Calculated properties

Compound; Symmetry; Case; Functional; Theoretical bandgap energy [eV]; experiment
Al5InP2As4; P3m1; -; HSE; 1.45; -
ZrNi2Ge; P63/mmc; +0.8% biaxial strain in the (0001) plane; LDA; 0.00; -
monoclinic ZrPt2Se6; C2/m; (001)-plane biaxial strain: -2.4%; PBEsol0; 1.66; -
Cu2MnSnS4; Fmm2; -; PBEsol+DMFT; 0.54; Cu2MnSnS4 (stannite, I-42m): band gap 1.59 eV (direct)
MoSi2-type Zr2Pd; I4/mmm; -; vdW-DF2; 0.00; -
rhombohedral KBiSSe; R3m; R3m-ordered, unlike-pair fraction 33%; r²SCAN-L; 1.53; -
tetragonal YTa4Mn5; P4/mmm; -; PBEsol+DMFT; 0.00; -
hexagonal CaHgAs; P63/mmc; -; HSE; 0.00; -
Cs2UO2Cl4; C2/m; +1.5% biaxial strain in the (010) plane; M05; 5.02; -
tetragonal CTe2; P42/mnm; at p = 2 GPa; HSE06+D3; 0.53; -
orthorhombic In4PAsSb2; Aem2; -; rSCAN; 0.00; -
monoclinic Cs6H2ClF3; Cm; -; DD-r²SCANH+SOC; 6.06; -
tetragonal MgZn4S4Te; I-4m2; -; MS2; 1.52; -
monoclinic C2N4O4Te3; C2/c; -; HSEsol; 1.27; -
CO2; P42/mnm; at 4 GPa; HSE06+D3; 8.51; -
rhombohedral BeHgZn2Se4; R3m; +3% strain applied along the [0001] axis; TPSS; 0.34; -
monoclinic Na6AsPS8; Pm; -2% strain applied along the [001] axis; HSE; 3.47; -
orthorhombic Mo3Pt5; Cmmm; -; r²SCAN; 0.00; -
Rb4MoS4; P-43m; -; rSCAN; 0.81; -
tetragonal NiAg7; I4/mmm; -; HSE; 0.00; -
monoclinic Zn2Ga2N2SO; Pm; -; PBE0-1/3; 2.86; -
tetragonal CBr4; I-42m; at p = 3 GPa; HSE06+D3; 3.65; -
trigonal BaLuP2O8; P-3m1; at p = 2 GPa; GGA-PBEsol; 0.00; -
monoclinic C5H5BO4; P21/c; (001)-plane biaxial strain: +1.2%; r²SCAN+D3(BJ)-ATM; 2.78; -
trigonal KIrS2; P-3m1; -; evGW0@PBEsol; 2.12; -
Ba2IrC6; Fm-3m; -; MS-PBEl; 0.00; -
Fr2AgCl6; Fm-3m; at 3 GPa; HSE; 0.00; -
RbCNS; Pbcm; -; LDA; 3.71; -
monoclinic LuNbS4; C2/c; -; HSE; 0.87; -
rhombohedral YZrTiNi9; R3m; (0001)-plane biaxial strain: +2%; r²SCAN+SOC; 0.00; -
orthorhombic CdTeMoO6; P21212; -; rVV10; 2.94; CdTeMoO6 (tetragonal, P-421m): band gap 3.59 eV
rhombohedral MgZnC2N4; R-3m; -; HSE; 4.13; -